DFT results

## monoclinic Ba11SnO12 (Cm, monoclinic), partner: Au(111)
DFT (r2SCAN) results
work of adhesion to Au(111) by r2SCAN: 0.42 J/m²
wetting ratio with Au(111) by r2SCAN: 0.24
energy of the interface with Au(111) by r2SCAN: 0.96 J/m²